Calculations on vacancy-mediated migration of Pt in titanium(III) nitride [Fm-3m, #225] (N sublattice, paired with V_N, rich limits at the elemental references or the onset of spontaneous vacancy formation, other compounds not considered) with DFT-r2SCAN (remark: this method missed its lab check; diffusion in real samples may be far faster) yield an activation energy of diffusion with equilibrium vacancies (Ti-rich) of 3.45 eV and an activation energy of diffusion with equilibrium vacancies (N-rich) of 5.67 eV.